First-principles data

## Cs₂RhAsH₆ (space group P3̄m1)
r2SCAN results
Bader charge on H: -0.31 e

## Ba3Ir2H12 (space group P-3m1)
r2SCAN results
Bader charge on H: -0.39 e